compound  symmetry  functional  result
TaV2In2C2  P-3m1  DFT-PBEsol  average surface energy γ_avg of the Wulff particle 1.31 J/m^2; fraction of the Wulff shape covered by the predominant {hkl} family 59 %; flatness of the equilibrium crystal habit 1.51; particle elongation (Gibbs–Wulff construction) 1; equilibrium crystal shape (ECS) sphericity Ψ 0.83; formation energy at a particle size of 5 nm -0.273 eV atom⁻¹
aluminum vanadate (AlVO4)  P-1  DFT-r2SCAN  average surface energy γ_avg of the Wulff particle 0.71 J/m^2; fraction of the Wulff shape covered by the predominant {hkl} family 31 %; flatness of the equilibrium crystal habit 1.38; particle elongation (Gibbs–Wulff construction) 1.09; equilibrium crystal shape (ECS) sphericity Ψ 0.85; formation energy at a particle size of 5 nm -2.784 eV atom⁻¹
Ba6Ge3B4N4  Pm  r2SCAN+rVV10  average surface energy γ_avg of the Wulff particle 0.46 J/m^2; fraction of the Wulff shape covered by the predominant {hkl} family 66 %; equilibrium crystal shape (ECS) sphericity Ψ 0.68
KZr4N5  R-3m  DFT-PBEsol  average surface energy γ_avg of the Wulff particle 0.95 J/m^2; fraction of the Wulff shape covered by the predominant {hkl} family 56 %; flatness of the equilibrium crystal habit 2.28; particle elongation (Gibbs–Wulff construction) 1; equilibrium crystal shape (ECS) sphericity Ψ 0.75; formation energy at a particle size of 5 nm -1.504 eV atom⁻¹